Simulation summary

compound	space group	system	theory	density of states within about 0.2 eV of the Fermi energy [states/eV per atom]	max. atomic spin moment ms [μ_B]	strain energy [meV/atom]	mean biaxial stress (tension positive) [GPa]
Mn6NiBi2	P-62m	ε_biax = -1% in the (10-10) plane	PBEsol	0.607	3.290	0.840	-0.945